DFT results

## amorphous InGaZnO4, O atom (bonded to 2 In and 1 Zn; 3.47 Å from the defect) at interstitial H (charge +1; as a hydroxyl; nearest metals Ga at 2.4 Å, Ga at 2.7 Å, Zn at 2.7 Å, Ga at 2.8 Å and Ga at 3.2 Å)
DFT (r2SCAN) results
remark: not checked against measurements; a learned potential made the glass; includes a lasting rearrangement of the glass; without the cell's charged background, about 0.2 eV higher per unit of positive charge; with the core hole its sign may differ
initial-state O 1s binding-energy shift (relative to its element's mean in the defect-free film): -0.54 eV
initial-state O 1s binding-energy shift (relative to the same atom without the defect): 0.12 eV

## amorphous In-Ga oxide (In:Ga = 3:1), In atom (bonded to 4 O; to 5 O without the defect; 2.52 Å from the defect) at an O vacancy (charge +2; the missing O was bonded to 4 In; nearest metals In at 2.4 Å, In at 2.5 Å, In at 2.6 Å, In at 3.1 Å and In at 3.2 Å)
DFT (r2SCAN) results
remark: such values missed their lab check, which had only other elements; a learned potential made the glass; includes a lasting rearrangement of the glass
quadrupole coupling C_Q of ¹¹⁵In: -178 MHz
field-gradient asymmetry η: 0.62

## ZnO, Zn-site La, +1 charge state, 1 × 10²⁰ defects per cm³, excluding scattering by free carriers, isotropic average
HSE06 (partly with r²SCAN force constants) + T-matrix and Boltzmann transport results
remark: the same calculation in r2SCAN missed its lab check on dopants that give free carriers; the defect's scattering is probably a little low
reduction of the lattice thermal conductivity at 300 K: 47 %
added thermal resistivity at 300 K: 16 m K/kW

## wurtzite CdS in P63mc, interstitial N
hybrid DFT (HSE06) results
distance from the N atom to its nearest neighbour, S (charge +2): 1.68 Å
distance from the N atom to its nearest neighbour, S (charge +1): 1.57 Å
distance from the N atom to its nearest neighbour, S (charge 0): 1.65 Å
distance from the N atom to its nearest neighbour, S (charge -1): 1.73 Å

## (001)-oriented TiO$_{2}$/HfO$_{2}$ superlattice in the rutile structure, 7 and 1 cation planes in turn, stress-free, space group Pmna, the ideal rutile cell's axes a ≤ b, single domain at 0 K and fixed strain
DFT-PBEsol results
remark: the same calculation in r2SCAN+rVV10 missed its lab check; undoped rutile TiO2 comes out much too soft
mean static permittivity: 222
static permittivity normal to the layers: 338
static permittivity along a: 164
static permittivity along b: 164
static permittivity along c: 338

## clean NiAl(110) surface, C atom (bonded to O and Ni, and to Ni of the surface; one of 2 alike) of intact adsorbed Ni(CO)4, coverage = 1.08/nm2
RPBE ΔSCF on r²SCAN+rVV10 geometries results
remark: not checked against measurements; partly dissociated, with a bond stretched by over 18%; at best metastable, as a reacted form is lower
core-level C 1s binding-energy shift (relative to C bonded to O and Ni in gaseous Ni(CO)4, after adding the adsorbate-free surface's work function): -3.10 eV

## gaseous [Ge(NH2)2]2
PBE0-D3(BJ) results
dipole moment: 0.28 D
HOMO energy: -5.65 eV
computed HOMO-LUMO gap: 5.12 eV
zero-point energy: 279.2 kJ/mol
standard entropy at 298 K: 404 J/(mol K)
harmonic wavenumber of the strongest infrared band: 902 cm-1

## gas-phase reaction SbH2(OiPr) → SbH3 + Me2CO
r²SCAN-D4//PBE0-D3(BJ) results
remark: not checked against measurements
reaction enthalpy at 298 K: 46.6 kJ/mol